Within a learned potential, at 300 K with vibrations, on a structure that the potential relaxed and DFT didn't, Li5Pd4Zn2Ga7 (#164) is found to have a V(300 K) from an ML potential including phonons of 14.40 Å^3/atom.

Hf2NbZn (#225) was studied in a learned potential, at 300 K with vibrations, on a structure that the potential relaxed and DFT didn't, where its V(300 K) from an ML potential including phonons equals 19.04 Å^3/atom.

Li4Y3Pd4Sb4 (P-43m) was studied in a learned potential, at 300 K with vibrations, on a structure that the potential relaxed and DFT didn't, where its V(300 K) from an ML potential including phonons equals 19.26 Å^3/atom.

Li2Mg5Cu (#123) was studied in a learned potential, at 300 K with vibrations, on a structure that the potential relaxed and DFT didn't, where its V(300 K) from an ML potential including phonons equals 19.67 Å^3/atom.